DFT results

Crystal; System; Functional; Remark; Result
a-SiO2 terminated by OH at an areal density of 4.1 nm⁻²; band of the symmetric C-H stretch of CH3 bonded to Si (one mode per cell) at the reacting site after the step O-H* + SiMe2(NMe2)2 → O-SiMe(NMe2)2* + CH4, lateral cell size 1.5 nm²; rev-vdW-DF2; "such values missed their lab check in r2SCAN+rVV10; one small patch, and a learned potential made the glass; the product may have lower forms"; ν̃_harm 2943 1/cm
otherwise hydrogen-saturated 2×1 silicon (001) surface; band of the antisymmetric N-H stretch of NH2 bonded to Ge (one mode per cell) at the reacting site after the step NH3(g) → NH2* + H* (at the two atoms of one dimer (bare Ge and bare Ge)), lateral cell size 2.4 nm²; DFT (PBEsol); the product may have lower forms; ν̃_harm 3495 1/cm
NH2/NH-terminated β-Si3N4(0001) (6.0 NH2 nm⁻², 6.0 NH nm⁻²); "band of the bend of NH bonded to two Si (the lower in wavenumber of 2 such; 2 modes per cell) at the reacting site before the step N-H* + MoCl5 → N-MoCl4* + HCl, lateral cell size 1.5 nm²"; rev-vdW-DF2; such values missed their lab check in r2SCAN+rVV10; intensity-weighted band centre (harmonic) 784 1/cm
hydroxylated monoclinic HfO2(-111), with 2.3 terminal OH and 2.3 bridging OH per nm²; band of the torsion of OH bonded to Hf (one mode per cell) at the reacting site before the step O-H* + HfBr4 → O-HfBr3* + HBr, 1.3 nm² cell; DFT (PBEsol); such values missed their lab check in r2SCAN+rVV10; ν̃_harm 538 1/cm